First-principles data

formula & space group & system & method & net unpaired spin inside the atomic Voronoi polyhedron [electrons] \\
\hline
monoclinic HfO2 & P21/c, monoclinic & tungsten-on-hafnium substitution complexed with an aluminum-on-hafnium substitution, charge -1, spin 1, about C1 symmetry, nucleus: Hf with 7 O at 2.03 to 2.26 Å, 3.57 Å from the atom with the most spin & r²SCAN on HSE06 geometries & 0.004 \\